First-principles data

gas-phase reaction CuF2 → CuF + F
functional: ωB97M-V//PBE0-D3(BJ)
bond strength as the dissociation enthalpy at T = 298 K: 361.6 kJ/mol
Gibbs free energy change of the reaction at 298 K and 1 bar: 323 kJ/mol
Gibbs free energy change of the reaction at 500 K and 1 bar: 297 kJ/mol
Gibbs free energy change of the reaction at 700 K and 1 bar: 271 kJ/mol

hydroxylated hexagonal-phase La₂O₃ (0001) (OH coverage = 10.0 nm⁻²), reaction O-H* + AlCl3 → O-AlCl2* + HCl (first ligand exchange), surface cell area 1.20 nm²
functional: transition-state theory on HSE06-D3(BJ)//r²SCAN+rVV10
remark: r2SCAN+rVV10 missed its lab check on barriers; the products lie above the transition state; the saddle may be that of another motion
log10 k (s⁻¹) for barrier crossing starting from an intermediate, 100 °C: -4.4
log10 k (s⁻¹) for barrier crossing starting from an intermediate, 200 °C: -0.6
log10 k (s⁻¹) for barrier crossing starting from an intermediate, 300 °C: 1.9
log10 k (s⁻¹) for barrier crossing starting from an intermediate, 400 °C: 3.7